Pt2CuIn (I4/mmm) by HSE06 hybrid DFT => N(E) within ~0.2 eV of E$_{F}$ 0.225 states/eV per atom, average electron speed at the Fermi level 11.74 10⁵ m/s
ScPtC2 (P4/nmm), on the lattice of ScCoC2 by DFT (PBEsol) => N(E) within ~0.2 eV of E$_{F}$ 0.213 states/eV per atom
Hf$_{3}$N$_{4}$Ti (P4/mmm) by r2SCAN meta-GGA => N(E) within ~0.2 eV of E$_{F}$ 0.353 states/eV per atom
Se$_{2}$SnTa (P$\bar{6}$m2) by HSE06 hybrid DFT => N(E) within ~0.2 eV of E$_{F}$ 0.306 states/eV per atom, average electron speed at the Fermi level 5.865 10⁵ m/s, shear modulus (VRH average) 26.53 GPa, modulus of elasticity (Hill average) 70.15 GPa, C11 135.4 GPa, C12 36.39 GPa
Ba$_{2}$Cu$_{2}$Rh (R$\bar{3}$m) by DFT (PBEsol) => N(E) within ~0.2 eV of E$_{F}$ 0.739 states/eV per atom, C11 76.28 GPa, C12 53.63 GPa, C13 -0.54 GPa, C33 26.47 GPa, C44 -4.27 GPa
tetragonal iron disilicide, -1% strain applied along the [001] axis by rVV10 => N(E) within ~0.2 eV of E$_{F}$ 0.432 states/eV per atom, average electron speed at the Fermi level 2.196 10⁵ m/s, strain-induced change in total energy 1.529 meV atom⁻¹, uniaxial stress (+ tensile, − compressive) -3.927 GPa
Cu$_{2}$In (Cmcm) by HSE06 hybrid DFT => N(E) within ~0.2 eV of E$_{F}$ 0.234 states/eV per atom
NbSe$_{2}$Te$_{2}$Zr (P2/m) by rVV10 => N(E) within ~0.2 eV of E$_{F}$ 0.562 states/eV per atom, shear modulus (VRH average) 22.22 GPa, modulus of elasticity (Hill average) 55.05 GPa, Poisson's ratio (Voigt–Reuss–Hill average) 0.239
IrAl5 (Pmmm) by DFT-LDA => N(E) within ~0.2 eV of E$_{F}$ 0.374 states/eV per atom
CHfN$_{2}$Ti$_{2}$ (I4/mmm) by optB88-vdW => N(E) within ~0.2 eV of E$_{F}$ 0.387 states/eV per atom
V2Cu2C (R-3m) by r2SCAN meta-GGA => N(E) within ~0.2 eV of E$_{F}$ 0.745 states/eV per atom, Drude plasma energy ħω_p averaged over directions 3.510 eV, ω$_{p}$ (basal plane) 3.469 eV, c-axis unscreened plasma energy 3.592 eV, orientation-averaged ρλ product 11.40 10⁻¹⁶ Ω m², basal-plane ρλ 11.21 10⁻¹⁶ Ω m²
Mg$_{5}$Si (P$\bar{6}$2m) by HSE06 hybrid DFT (remark: doubtful) => N(E) within ~0.2 eV of E$_{F}$ 0.430 states/eV per atom